## 4H-SiC (P63mc), interstitial C next to interstitial F, 4H polytype, charge -2, Cs symmetry
PBEsol at r2SCAN's lattice results
remark: further local modes may be missing
length of the defect's C-C bond: 1.440 angstrom
average F–Si bond length over 3 bonds to the defect F: 1.923 angstrom

## diamond (carbon), Si_C-C_i complex, +1 charge state, slightly distorted from Cs to C1 symmetry
PBEsol at r2SCAN's lattice results
shortest C–C bond length at the defect: 1.303 angstrom

## hydroxylated α-Al2O3(0001) surface with 15.3 bridging OH groups per nm², C atom (in C5H5Ru; bonded to H, 2 C and Ru; one of 5 alike) of the adsorbed product of the step O-H* + RuCp2 → O-Ru(C5H5)* + CpH, surface coverage 0.73 nm⁻²
r2SCAN+rVV10 results
remark: the product may have lower forms
C-C bond distance: 1.44 angstrom